Simulation summary

Formula; Space group; Method; Result
Ba2InSbAs; P2_1/m, No. 11; r2SCAN+rVV10; "Ba 5d projected DOS at the Fermi level (states/eV per Ba atom) 0.35; In 5s projected DOS at the Fermi level (states/eV per In atom) 0.20; In 5p projected DOS at the Fermi level (states/eV per In atom) 0.56; Sb 5s projected DOS at the Fermi level (states/eV per Sb atom) 0.014; Sb 5p projected DOS at the Fermi level (states/eV per Sb atom) 0.62; As 4s projected DOS at the Fermi level (states/eV per As atom) 0.006"
Sc2Cu4As5; I4/mmm, No. 139; r²SCAN; "Sc 3d projected DOS at the Fermi level (states/eV per Sc atom) 0.30; Cu 3d projected DOS at the Fermi level (states/eV per Cu atom) 0.19; As 4s projected DOS at the Fermi level (states/eV per As atom) 0.022; As 4p projected DOS at the Fermi level (states/eV per As atom) 0.39"
CaYZn2Al2; P-3m1, No. 164; r²SCAN; "Ca 3d projected DOS at the Fermi level (states/eV per Ca atom) 0.44; Y 4d projected DOS at the Fermi level (states/eV per Y atom) 0.66; Zn 3d projected DOS at the Fermi level (states/eV per Zn atom) 0.014; Al 3p projected DOS at the Fermi level (states/eV per Al atom) 0.45"
CsCd13; Fm-3c, No. 226; r²SCAN; Cd 4d projected DOS at the Fermi level (states/eV per Cd atom) 0.002
molybdenum hemicarbide; P-31m, No. 162; r²SCAN; "Mo 4d projected DOS at the Fermi level (states/eV per Mo atom) 0.86; C 2p projected DOS at the Fermi level (states/eV per C atom) 0.13"
TbNiSi2; Cmcm, No. 63; r²SCAN; "Tb 5d projected DOS at the Fermi level (states/eV per Tb atom) 0.49; Ni 3d projected DOS at the Fermi level (states/eV per Ni atom) 0.33; Si 3p projected DOS at the Fermi level (states/eV per Si atom) 0.19"
Ni15Zn4Ga; P4/mmm, No. 123; r²SCAN; "Ni 3d projected DOS at the Fermi level (states/eV per Ni atom) 0.65; Zn 3d projected DOS at the Fermi level (states/eV per Zn atom) 0.023; Ga 4s projected DOS at the Fermi level (states/eV per Ga atom) 0.15; Ga 4p projected DOS at the Fermi level (states/eV per Ga atom) 0.14"
ScMgRhIn3; Pmma, No. 51; r²SCAN; "Sc 3d projected DOS at the Fermi level (states/eV per Sc atom) 0.65; Rh 4d projected DOS at the Fermi level (states/eV per Rh atom) 0.21; In 5s projected DOS at the Fermi level (states/eV per In atom) 0.020; In 5p projected DOS at the Fermi level (states/eV per In atom) 0.21"
MnFe3Ir12; P4/mmm; r²SCAN; "Mn 3d projected DOS at the Fermi level (states/eV per Mn atom) 0.45; Fe 3d projected DOS at the Fermi level (states/eV per Fe atom) 0.42; Ir 5d projected DOS at the Fermi level (states/eV per Ir atom) 0.81"
TiRhPdIn; I-4m2, No. 119; r²SCAN; "Ti 3d projected DOS at the Fermi level (states/eV per Ti atom) 0.46; Rh 4d projected DOS at the Fermi level (states/eV per Rh atom) 0.18; Pd 4d projected DOS at the Fermi level (states/eV per Pd atom) 0.13; In 5s projected DOS at the Fermi level (states/eV per In atom) 0.004; In 5p projected DOS at the Fermi level (states/eV per In atom) 0.16"
ScHf4Al; C2/m, No. 12; r²SCAN; "Sc 3d projected DOS at the Fermi level (states/eV per Sc atom) 0.57; Hf 5d projected DOS at the Fermi level (states/eV per Hf atom) 0.76; Al 3p projected DOS at the Fermi level (states/eV per Al atom) 0.24"
Sc5Mg4Pt4; I4/m, No. 87; r²SCAN; "Sc 3d projected DOS at the Fermi level (states/eV per Sc atom) 1.20; Pt 5d projected DOS at the Fermi level (states/eV per Pt atom) 0.14"
YCu2Sb2O4Se2; I4/mmm, No. 139; r2SCAN+rVV10; "Y 4d projected DOS at the Fermi level (states/eV per Y atom) 0.012; Cu 3d projected DOS at the Fermi level (states/eV per Cu atom) 0.32; Sb 5s projected DOS at the Fermi level (states/eV per Sb atom) 0.033; Sb 5p projected DOS at the Fermi level (states/eV per Sb atom) 0.048; O 2p projected DOS at the Fermi level (states/eV per O atom) 0.014; Se 4p projected DOS at the Fermi level (states/eV per Se atom) 0.53"
Bi4Mg(P2O7)4; P1; r²SCAN; "Bi 6s projected DOS at the Fermi level (states/eV per Bi atom) 0.37; Bi 6p projected DOS at the Fermi level (states/eV per Bi atom) 0.031; P 3p projected DOS at the Fermi level (states/eV per P atom) 0.012; O 2p projected DOS at the Fermi level (states/eV per O atom) 0.23"
Ta3Mo2Au; P4/mmm, No. 123; r²SCAN; "Ta 5d projected DOS at the Fermi level (states/eV per Ta atom) 1.02; Mo 4d projected DOS at the Fermi level (states/eV per Mo atom) 0.69; Au 5d projected DOS at the Fermi level (states/eV per Au atom) 0.32"
Cr8N; P4_2/mnm, No. 136; r²SCAN; "Cr 3d projected DOS at the Fermi level (states/eV per Cr atom) 0.47; N 2p projected DOS at the Fermi level (states/eV per N atom) 0.066"
Li4Ca5Pt4; I4/m, No. 87; r²SCAN; "Ca 3d projected DOS at the Fermi level (states/eV per Ca atom) 0.32; Pt 5d projected DOS at the Fermi level (states/eV per Pt atom) 0.099"
VFe4Pd5; P4/mmm; r²SCAN; "V 3d projected DOS at the Fermi level (states/eV per V atom) 1.55; Fe 3d projected DOS at the Fermi level (states/eV per Fe atom) 0.79; Pd 4d projected DOS at the Fermi level (states/eV per Pd atom) 0.22"
Ca2Pt6AsP; Pmmn, No. 59; r²SCAN; "Ca 3d projected DOS at the Fermi level (states/eV per Ca atom) 0.13; Pt 5d projected DOS at the Fermi level (states/eV per Pt atom) 0.28; As 4s projected DOS at the Fermi level (states/eV per As atom) 0.033; As 4p projected DOS at the Fermi level (states/eV per As atom) 0.35; P 3p projected DOS at the Fermi level (states/eV per P atom) 0.26"
RhPt3Ga2; Pmc2_1, No. 26; r²SCAN; "Rh 4d projected DOS at the Fermi level (states/eV per Rh atom) 0.92; Pt 5d projected DOS at the Fermi level (states/eV per Pt atom) 0.34; Ga 4s projected DOS at the Fermi level (states/eV per Ga atom) 0.050; Ga 4p projected DOS at the Fermi level (states/eV per Ga atom) 0.15"
Mg2Rh4InGe; P4/mmm, No. 123; r²SCAN; "Rh 4d projected DOS at the Fermi level (states/eV per Rh atom) 0.28; In 5s projected DOS at the Fermi level (states/eV per In atom) 0.037; In 5p projected DOS at the Fermi level (states/eV per In atom) 0.12; Ge 4s projected DOS at the Fermi level (states/eV per Ge atom) 0.024; Ge 4p projected DOS at the Fermi level (states/eV per Ge atom) 0.14"
LiAc3Fe2O9; P-3m1; r2SCAN+U; "Fe 3d projected DOS at the Fermi level (states/eV per Fe atom) 0.14; Ac 6d projected DOS at the Fermi level (states/eV per Ac atom) 0.001; Ac 5f projected DOS at the Fermi level (states/eV per Ac atom) 0.004; O 2p projected DOS at the Fermi level (states/eV per O atom) 0.10"
Mg2BiS; R-3m, No. 166; r²SCAN; "Bi 6s projected DOS at the Fermi level (states/eV per Bi atom) 0.013; Bi 6p projected DOS at the Fermi level (states/eV per Bi atom) 0.73; S 3p projected DOS at the Fermi level (states/eV per S atom) 0.010"
Ti3Zn5; I4/mmm; r²SCAN; "Ti 3d projected DOS at the Fermi level (states/eV per Ti atom) 0.83; Zn 3d projected DOS at the Fermi level (states/eV per Zn atom) 0.012"
Zr2Ni6Si; C2/m, No. 12; r²SCAN; "Zr 4d projected DOS at the Fermi level (states/eV per Zr atom) 0.78; Ni 3d projected DOS at the Fermi level (states/eV per Ni atom) 0.56; Si 3p projected DOS at the Fermi level (states/eV per Si atom) 0.28"
Ba2AuGa3Sn4; P-4m2, No. 115; r²SCAN; "Ba 5d projected DOS at the Fermi level (states/eV per Ba atom) 0.22; Au 5d projected DOS at the Fermi level (states/eV per Au atom) 0.069; Ga 4s projected DOS at the Fermi level (states/eV per Ga atom) 0.078; Ga 4p projected DOS at the Fermi level (states/eV per Ga atom) 0.19; Sn 5s projected DOS at the Fermi level (states/eV per Sn atom) 0.049; Sn 5p projected DOS at the Fermi level (states/eV per Sn atom) 0.32"
ZrRuAl2; P4/mmm, No. 123; r²SCAN; "Zr 4d projected DOS at the Fermi level (states/eV per Zr atom) 1.43; Ru 4d projected DOS at the Fermi level (states/eV per Ru atom) 0.71; Al 3p projected DOS at the Fermi level (states/eV per Al atom) 0.21"
Rh3Se4; C2/m, No. 12; r²SCAN; "Rh 4d projected DOS at the Fermi level (states/eV per Rh atom) 0.45; Se 4p projected DOS at the Fermi level (states/eV per Se atom) 0.24"
RbCr5Te8; C2/m, No. 12; r2SCAN+rVV10; "Cr 3d projected DOS at the Fermi level (states/eV per Cr atom) 0.24; Te 5s projected DOS at the Fermi level (states/eV per Te atom) 0.013; Te 5p projected DOS at the Fermi level (states/eV per Te atom) 0.23"
Zr4SiC2P; P-6m2, No. 187; r²SCAN; "Zr 4d projected DOS at the Fermi level (states/eV per Zr atom) 0.58; Si 3p projected DOS at the Fermi level (states/eV per Si atom) 0.11; C 2p projected DOS at the Fermi level (states/eV per C atom) 0.042; P 3p projected DOS at the Fermi level (states/eV per P atom) 0.077"
Mn5Co6Ru; Cmmm, No. 65; r²SCAN; "Mn 3d projected DOS at the Fermi level (states/eV per Mn atom) 0.61; Co 3d projected DOS at the Fermi level (states/eV per Co atom) 0.57; Ru 4d projected DOS at the Fermi level (states/eV per Ru atom) 0.83"
Ni3Rh2Se8; C2/m; r²SCAN; "Ni 3d projected DOS at the Fermi level (states/eV per Ni atom) 0.33; Rh 4d projected DOS at the Fermi level (states/eV per Rh atom) 0.45; Se 4p projected DOS at the Fermi level (states/eV per Se atom) 0.36"